When a HfNbCSn(11-20) slab [P-3m1] (slab thickness = 8.2 Å) is calculated with HSE06 (remark: doubtful: it includes the strain energy of another functional's geometry), the specific surface energy is 2.20 J/m².

We ran PBEsol+U on the Hf-Ni-Zn compound HfNiZn11 [P-1] and found that its DOS near E_F (about ±0.4 eV) is 0.314 states/eV per atom.

We ran HSE06 on Bi2Sr2O4BrCl [Pm] and found that its calculated band gap E_g is 4.69 eV.

We ran SevenNet-l3i5 (machine-learned potential) on a bismuth dioxide(110) slab [C2/c] (slab thickness = 10.7 Å) and found that its specific surface energy is 0.77 J/m².

We ran HSE06 on the (101) facet of Ta-Mn-Rh compound Ta5Mn4Rh [P4/mmm] (slab thickness = 11.8 Å) (remark: doubtful: it includes the strain energy of another functional's geometry) and found that its specific surface energy is 2.00 J/m².

When Rb5Cl4I [C2/m] is calculated with r2SCAN, the effective mass of electrons is 0.42 m_0.

We ran PET-OMat-S (machine-learned potential) on the (001) surface of ZrIr2 [I41/amd] (12.3 Å film) and found that its specific surface energy is 2.16 J/m².

We ran r2SCAN on Ba2ScAuO6 (barium scandium gold oxide) [Fm-3m] and found that its lattice parameter a is 8.188 Å.

When S(Se) in stannite-type copper cadmium tin selenide (1/16 substitution) is calculated with r2SCAN, the substitution energy is -0.13 eV.

We ran rMS-RPBEl on the (11-20) surface of NbTi2SiC4 [P3m1] (4.9 Å film) (remark: doubtful: it includes the strain energy of another functional's geometry) and found that its specific surface energy is 1.81 J/m².

We ran r2SCAN on CaSrSb2O2Se3 [Cm] and found that its ΔH_f is -1.68 eV/atom.

When YCaAsS [R3m] is calculated with HISS, the bulk modulus K is 67 GPa.

When the (11-20) facet of CsKCd2Sb2 (cesium potassium cadmium antimonide) [P-3m1] (slab thickness = 9.6 Å) is calculated with HISS, the calculated band gap E_g is 1.58 eV.

When the (100) surface of TaCoNi2 [I-4m2] (5.4 Å film) is calculated with HSE06, the calculated band gap E_g is 0.00 eV.

We ran r2SCAN+SOC on V(Ta)^{×} (next to 4 Au, 4 Nb and 6 Ta) in Ta-Nb-Au compound Ta3Nb2Au [P4/mmm] (24-atom supercell, elemental reference states) (remark: doubtful: it includes the strain energy of another functional's geometry) and found that its ΔE_f is 2.07 eV.

We ran optPBE-vdW on a (11-20) film of CuIrS2 (about 14 Å thick (on the ordered crystal's own axes), with Rh for the outermost Ir) and found that its ionisation energy is 5.43 eV.

When a two-dimensional crystal of V2SnPt2Se10 (vanadium tin platinum selenide) [Cm] (2L) is calculated with HSE06+D3(BJ) (remark: doubtful: this k-mesh is coarse for a metal), the EA is 5.61 eV.

When La(Sr) in Ba-Sr-Pt compound Ba3SrPt [R-3m] (1/7 substitution) is calculated with r2SCAN, the DOS near E_F (about ±0.4 eV) is 0.790 states/eV per atom.

We ran HISS+SOC on a two-dimensional crystal of CaTlI3 (calcium thallium iodide) [P2_1/m] (2L) and found that its calculated minimum vertical band gap is 3.835 eV.

We ran PBEsol on the Zr-Ti-Pd compound Zr2TiPd5 [I4/mmm] and found that its DOS near E_F (about ±0.4 eV) is 0.662 states/eV per atom and its maximum zone-centre phonon frequency ω_max of the modelled cell is 246.6 cm-1.

We ran PET-OMAD-S (machine-learned potential) on the Ca-Zr-Ir compound CaZrIr2 [P4/mmm] and found that its bulk modulus K is 126 GPa.

We ran r2SCAN+D4 on V(O)^{×} (site 4 of 4) in CuRb4Si2O7 [P-1] (periodic cell with 28 atoms) and found that its total magnetization of the cell is 2 μ_B and its maximum spin magnetic moment on a single atom is 0.619 μ_B.

When V(Cd)^{×} in SnCdSiO5 [C2/c] (periodic cell with 48 atoms) is calculated with HSE06, the calculated max. energy gap near E_F is 1.855 eV, the calculated E_LUMO − E_HOMO is 1.649 eV, the total magnetization of the cell is 2 μ_B and the maximum spin magnetic moment on a single atom is 0.873 μ_B.

When a wurtzite-stannite CdLi2GeS4(110) slab (slab thickness = 10.2 Å) is calculated with SevenNet-l3i5 (machine-learned potential), the specific surface energy is 0.26 J/m².

We ran HISS on the (110) facet of V-Mo-Mn compound V5MoMn4 [P4/mmm] (slab thickness = 8.1 Å) and found that its vacuum work function is 4.95 eV.

We ran LDA on an ordered LiBr0.5I0.5(010) slab [Cm] (slab thickness = 6.5 Å) and found that its calculated band gap E_g is 4.59 eV.

We ran PBEsol on Ga substituting for Zn (site 2 of 2) in CdHgZnS3 [Pmm2] (1 in 4) and found that its substitution energy is 0.78 eV.

When an ordered In0.75Ga0.25As(11-20) slab [P3m1] (slab thickness = 10.5 Å) is calculated with r2SCAN, the specific surface energy is 0.48 J/m².

In the lab, CaO (Fm-3m) shows a mean surface energy of 1.37 J/m² (powder, 296 K, surface enthalpy from heat of solution, heat of dissolution). When a quicklime(10-10) slab [P6_3/mmc] (slab thickness = 10.3 Å) is calculated with LDA (remark: doubtful: it includes the strain energy of another functional's geometry), the specific surface energy is 0.89 J/m².

We ran r2SCAN+rVV10 on the (0001) facet of Mn-Fe-Ni compound MnFe2Ni2 [R-3m] (slab thickness = 8.0 Å) and found that its specific surface energy is 2.71 J/m².

We ran LDA on Sr2Pd [I4/mcm] (remark: doubtful: it includes the strain energy of another functional's geometry) and found that its ΔH_f is -0.37 eV/atom.

We ran r2SCAN+SOC on the (110) facet of Y-Ru-Zn compound Y3Ru2Zn [P4/mmm] (slab thickness = 9.6 Å) (remark: doubtful) and found that its DOS near E_F (about ±0.2 eV) is 0.756 states/eV per atom.